{"compound": "CsCu3Co4Ge2O12", "space_group": "C2/m", "method": "r2SCAN+U", "mass per unit volume [g/cm^3]": 5.53, "decomposition energy ΔE_d (compound minus competing phases) [meV/atom]": 6}
{"compound": "K12BaY13BiS25", "space_group": "P1", "method": "r2SCAN", "mass per unit volume [g/cm^3]": 3.37, "decomposition energy ΔE_d (compound minus competing phases) [meV/atom]": 47, "crystal binding energy relative to isolated atoms [eV atom⁻¹]": 4.84}
{"compound": "FeCo₃Al₂ intermetallic", "space_group": "P4/mmm, no. 123", "method": "r2SCAN", "mass per unit volume [g/cm^3]": 6.95, "decomposition energy ΔE_d (compound minus competing phases) [meV/atom]": 22, "crystal binding energy relative to isolated atoms [eV atom⁻¹]": 4.76, "N(E_F) [per eV per atom]": 0.22}
{"compound": "Ba₁₆Hf₈S₃₅ (barium hafnium sulfide)", "space_group": "P1, no. 1", "method": "r2SCAN+rVV10", "mass per unit volume [g/cm^3]": 4.97, "decomposition energy ΔE_d (compound minus competing phases) [meV/atom]": 20, "crystal binding energy relative to isolated atoms [eV atom⁻¹]": 5.47}
{"compound": "Ag22 Cu8 Mo1 Se4 Ta8 Te36 Ti1", "space_group": "P-4, no. 81", "method": "r2SCAN+rVV10", "mass per unit volume [g/cm^3]": 6.58, "decomposition energy ΔE_d (compound minus competing phases) [meV/atom]": 35, "crystal binding energy relative to isolated atoms [eV atom⁻¹]": 3.77}
{"compound": "CsSrDySe3", "space_group": "P21/c", "method": "r2SCAN", "mass per unit volume [g/cm^3]": 5.29}
{"compound": "TaRh3Al2", "space_group": "P4/mmm", "method": "r2SCAN", "mass per unit volume [g/cm^3]": 10.76, "decomposition energy ΔE_d (compound minus competing phases) [meV/atom]": -8, "crystal binding energy relative to isolated atoms [eV atom⁻¹]": 6.22, "N(E_F) [per eV per atom]": 0.29}
{"compound": "BaFeO₃ (barium iron oxide)", "space_group": "R3m, no. 160", "method": "r2SCAN+U", "mass per unit volume [g/cm^3]": 6.08, "decomposition energy ΔE_d (compound minus competing phases) [meV/atom]": -31, "experiment": "BaFeO3 (perovskite type): density 6.303 g/cm³ (X-ray cell volume)"}
{"compound": "B4As3P", "space_group": "P63mc", "method": "r2SCAN+rVV10", "mass per unit volume [g/cm^3]": 4.75, "decomposition energy ΔE_d (compound minus competing phases) [meV/atom]": 27, "crystal binding energy relative to isolated atoms [eV atom⁻¹]": 4.94}
{"compound": "Li₂Mo₃Se₄ (lithium molybdenum selenide)", "space_group": "R-3, no. 148", "method": "r2SCAN", "mass per unit volume [g/cm^3]": 6.03, "decomposition energy ΔE_d (compound minus competing phases) [meV/atom]": 22, "crystal binding energy relative to isolated atoms [eV atom⁻¹]": 4.22}
{"compound": "Al1 Bi1 Cu16 Ge7 S32 Zn7", "space_group": "Cm, no. 8", "method": "B3LYP", "mass per unit volume [g/cm^3]": 4.17}
{"compound": "Cs1 Hf6 Se2 Te2", "space_group": "P-4m2, no. 115", "method": "r2SCAN+rVV10", "mass per unit volume [g/cm^3]": 8.80, "decomposition energy ΔE_d (compound minus competing phases) [meV/atom]": 34, "crystal binding energy relative to isolated atoms [eV atom⁻¹]": 5.58, "N(E_F) [per eV per atom]": 0.43}